First-principles data

WMoS2Te2 [Pm] by PBE+D3(BJ) → lattice constant a 6.245 Å, unit cell dimension b 3.188 Å, unit cell dimension c 12.97 Å, calculated density 7.823 g cm⁻³, average nearest-neighbor distance ⟨dNN⟩ 2.525 Å, ∠(a, c) of the conventional cell 100.1 deg
Sn3ZnO4 [Pmm2], F substituting for O (next to 2 Zn), substituted fraction x = 1/16 by PBE+D3(BJ) → substitution energy E_sub -0.20 eV